First-principles data

Formula & Symmetry & Case & Theory & Remark & Result & expt. \\
\hline
HfTa2NbC4 & Pmm2 & - & PET-OMAD-S (machine-learned potential) & - & volume 11.2 Å³ per atom & - \\
orthorhombic Mg$_{6}$ZnAl & Amm2, orthorhombic & - & DFT-HSE06 & - & electronic DOS in a window of about ±0.2 eV centered on the Fermi energy 0.298 states/eV per atom & - \\
rhombohedral ZnSiO$_{3}$ & R3c, rhombohedral & - & mBEEF & - & enthalpy of formation -2.21 eV atom⁻¹ & ZnSiO3 (phase not stated): formation enthalpy = -1260 kJ/mol (298 K) \\
tetragonal CoAlGe & P4/nmm, tetragonal & - & DFT (LDA) & - & magnetic moment 0.12 μB per atom & - \\
rhombohedral Hf$_{2}$V$_{3}$Pt & R$\bar{3}$m, rhombohedral & -0.75% uniaxial strain along [0001] & DFT-HSE06 & - & electronic DOS in a window of about ±0.2 eV centered on the Fermi energy 0.638 states/eV per atom; strain-induced change in total energy 0.778 meV atom⁻¹; uniaxial normal stress (compression negative) -1.914 GPa & - \\
tetragonal Rb$_{2}$SrMgBi$_{2}$ & P$\bar{4}$m2, tetragonal & on the lattice of Cs2SrMgBi2 & DFT-PBEsol & without LO-TO splitting & ω$_{max}$(Γ) 171 cm⁻¹ & - \\
Mg5CdHfO8 & Immm & - & r2SCAN+D3(BJ) & - & average electronic part of the relative permittivity 3.381; isotropically averaged refractive index n(λ → ∞) 1.839 & - \\
monoclinic ZrVC & P2$_{1}$/m, monoclinic & - & r2SCAN+SOC & - & electronic DOS in a window of about ±0.2 eV centered on the Fermi energy 0.787 states/eV per atom & - \\
Cs2SN2 & R-3m & - & DFT-HSE06 & - & calculated density 3.613 g cm⁻³; ⟨d$_{NN}$⟩ 2.461 Å; lattice constant a 5.866 Å; unit-cell parameter c 15.08 Å; avg. NN distance at the S site (14 neighbors) 3.764 Å & - \\
monoclinic Ca$_{2}$Ga$_{3}$Si & Cm, monoclinic & - & r2SCAN+D3(BJ) & - & volume 20.3 Å³ per atom & - \\
cubic La$_{3}$InS & Pm$\bar{3}$m, cubic & - & PET-OMat-S (machine-learned potential) & - & Hill-averaged shear modulus G$_{H}$ 25.18 GPa; Young's modulus (Voigt–Reuss–Hill average) 64.73 GPa; elastic stiffness coefficient c$_{11}$ 125.0 GPa; elastic stiffness coefficient c$_{12}$ 12.89 GPa; elastic stiffness coefficient c$_{44}$ 13.74 GPa; isotropic Poisson ratio (VRH) 0.285 & - \\
trigonal CdMg$_{5}$S$_{4}$Te$_{2}$ & P3m1, trigonal & - & DFT-HSE06 & - & electron effective mass m* 0.25 m_e & - \\